rigid-ion Morse (force field) predicts that tetragonal ordered Mg0.5Zn0.5O in P4/mmm has a total energy with respect to the C2/m-ordered phase of 1.704 meV atom⁻¹.